monoclinic AgSb₂Se₃Br (No. 11) was studied in r²SCAN+rVV10, where its atomic volume equals 26.5 Å^3/atom.

hexagonal As₂Kr (No. 194) was studied in r²SCAN+D4, where its electron density-of-states effective mass equals 1.91 m_0, its smallest splitting between the lowest and next conduction bands near the conduction band minimum equals 0.00 eV, its smallest principal value of the conduction-band effective mass tensor equals 0.24 m_0, its maximum directional electron effective mass equals 2.88 m_0, its interband spacing to the next-higher band at the electron band edge equals 0.11 eV and its hole density-of-states effective mass equals 5.77 m_0.

monoclinic calcium azide (No. 15) was studied in r2SCAN, where its high-frequency dielectric constant equals 2.78, its lowest optical phonon frequency at Γ equals 71 1/cm and its frequency of the highest optical mode at the Γ point (LO–TO splitting included) equals 2281 1/cm.

orthorhombic SrSnO3 (Pnma) was studied in r2SCAN, where its r2SCAN electronic dielectric constant equals 3.99.

rhombohedral Sc₂CO (No. 166) was studied in r2SCAN, where its atomic volume equals 12.0 Å^3/atom.

Within phonons alone in r²SCAN, at 300 K, cubic RbPtAs (No. 198) is found to have an electron mean free path λ at 300 K (r2SCAN) of 9.8 nm.

Ti₂CdC MAX phase was studied in r²SCAN, from the optical spectrum, where its ω_p,intra equals 4.18 eV.

Within PBEsol, cubic BaPtBi (No. 198) is found to have a calculated density of 9.55 g/cm^3 and a Fermi-level density of states of 0.30 per eV per atom.